Computed values

Calculations on As1 Cr1 O4 [#109] (ion: Li, by: interstitial) with the learned potential PET-OMat (on structures that it relaxed and DFT didn't) yield a Li interstitial migration energy E_m (machine learning interatomic potential) of 0.03 eV and a 3D migration barrier of interstitial Li (machine-learning potential) of 2.01 eV.